{"formula": "Au2Sb3", "sg": "P63/mmc", "xc": "r2SCAN+D4", "volume [Å³ per atom]": 24}
{"formula": "tetragonal InBi₂O₄F", "sg": "P4/mmm", "xc": "r2SCAN meta-GGA", "density [g/cm³]": 8.61, "energy above competing phases [meV/atom]": 61, "cohesive energy [eV/atom]": 4.05}
{"formula": "cubic AlTiFe₂", "sg": "Fm3̄m", "xc": "r2SCAN meta-GGA", "formation energy [eV per atom]": -0.3}
{"formula": "rhombohedral BiLiTe₂", "sg": "R3̄m", "xc": "r2SCAN+rVV10", "volume [Å³ per atom]": 29}
{"formula": "cubic Cu₂Zr₄N", "sg": "Fd3̄m", "xc": "HSE06 hybrid DFT", "calculated band gap [eV]": 0.0}
{"formula": "orthorhombic AlNb₅", "sg": "Cmmm", "xc": "r2SCAN+rVV10", "net magnetic moment [μB per atom]": 0.0}
{"formula": "monoclinic Zn₈Pd₈Ba₈H", "sg": "Cm", "case": "spin polarization neglected", "xc": "r2SCAN meta-GGA", "formation energy [eV per atom]": -0.5}
{"formula": "triclinic Zr₃CuBa₂F₂₀", "sg": "P1", "xc": "r2SCAN meta-GGA", "remark": "the magnetic order is undecided", "net magnetic moment [μB per atom]": 0.1}